First-principles data

## nickel tantalum oxide (NiTaO4) [I41md]
r²SCAN+U results
single-crystal elastic constant C11: 372 GPa
single-crystal elastic constant C12: 33.3 GPa
single-crystal elastic constant C13: 136 GPa
single-crystal elastic constant C33: 378 GPa
single-crystal elastic constant C44: 100 GPa
single-crystal elastic constant C66: 37.3 GPa

## Ba2GeBr6 [P21/c]
r²SCAN+rVV10 results
formation energy from the elements: -1.88 eV atom⁻¹

## NiCu3Au4 intermetallic [Pmmm]
r2SCAN results
unscreened free-electron (Drude) plasma energy: 6.80 eV
minimum Drude plasma frequency over polarization directions: 6.68 eV
−Re(ε)/Im(ε) at a wavelength of 633 nm: 0.99
solar energy absorption of an opaque layer: 27 %
light transmittance τv of a 10 nm layer: 32 %
hyperbolic window width: 0.00 eV

## C16H16N6 [P21/c]
r²SCAN+rVV10 results
volume per atom: 8.5 Å^3/atom

## PrFe(CN)6·4H2O [Cmcm]
HSE06 results
remark: 4f levels left out
computed VBM–CBM gap: 2.95 eV

## La2Zn2Al3 intermetallic [C2/m]
r2SCAN results
single-crystal elastic constant C11: 136 GPa
single-crystal elastic constant C12: 39.8 GPa
single-crystal elastic constant C13: 24.7 GPa
single-crystal elastic constant C22: 126 GPa
single-crystal elastic constant C23: 25.9 GPa
single-crystal elastic constant C33: 123 GPa

## Cu2MnTeO6 [R3]
r²SCAN+U results
volume per atom: 10.9 Å^3/atom

## ScRuSn4 intermetallic [I4/mcm]
r2SCAN results
magnitude of the Ru quadrupole coupling constant: 18.1 MHz
highest-frequency Ru NQR line: 5.43 MHz
electric field gradient Vzz at Sn: -10.9 ×10²¹ V/m²
electric field gradient asymmetry η at the tin nucleus: 0.25

## BiAsO3 [P21/c]
r²SCAN shifted to the HSE06 gap + SOC results
n(0): 2.27
ε∞: 5.16
refractive index at 589 nm: 2.37
birefringence Δn at long wavelengths: 0.054
589 nm birefringence: 0.077
Abbe value: 17

## Y6Se3S2 [R-3m]
r²SCAN+rVV10 results
average Bader volume of Y: 19.4 Å^3
average Bader volume of Se: 30.7 Å^3
average Bader volume of S: 27.3 Å^3

## YPd8Zn2 intermetallic [C2/m]
r2SCAN results
NN Pd–Zn separation: 2.58 Å
NN Y–Pd separation: 2.74 Å

## ScCoNiB2 [I-4m2]
r2SCAN results
volume per atom: 10.0 Å^3/atom

## Tb4CoCd intermetallic [F-43m]
r2SCAN results
bulk modulus B0: 60 GPa

## NpBr3F [Ima2]
HSE06 results
computed VBM–CBM gap: 2.43 eV

## thallium cerium bromide (TlCeBr6) [R-3]
r²SCAN+rVV10 results
net spin moment: 0.12 μ_B/atom

## Ba2Sr2Sn15 [R-3m]
r2SCAN results
electric field gradient Vzz at Ba: 3.89 ×10²¹ V/m²
electric field gradient asymmetry η at the barium nucleus: 0.00
magnitude of the Ba quadrupole coupling constant: 22.2 MHz
highest-frequency Ba NQR line: 11.1 MHz
electric field gradient Vzz at Sr: 3.30 ×10²¹ V/m²
electric field gradient asymmetry η at the strontium nucleus: 0.00